Computed values

1. Hf2V2N3 (Imm2): hybrid DFT (HSE06) (remark: doubtful: it includes the strain energy of another functional's geometry) formation energy -1.2 eV per atom
2. Sn3Se4Te2 (P3m1): DFT (LDA) (remark: doubtful: it relaxed to a cell whose proportions differ from the given one's by over 8%) formation energy -0.3 eV per atom
3. AlBN2 (Pmc21): hybrid DFT (HSE06) computed band gap 5.6 eV
4. Na2ScAsS4 (P2/m), keeping the Na2ScSbS4 lattice: DFT (r2SCAN) (remark: without LO-TO splitting) highest zone-center phonon frequency 300 cm⁻¹
5. Ca2BiTaO6 (R-3): DFT (PBEsol) computed band gap 2.3 eV
6. Ga3AlNAs3 (Pmm2): GFN1-xTB (tight binding) volume 20 Å³ per atom
7. B2AsSb (R3m), +2.4% (0001) biaxial strain: hybrid DFT (HSE06) computed band gap 1.4 eV
8. TaNb2B6 (R-3m): DFT (PBEsol) formation energy -0.8 eV per atom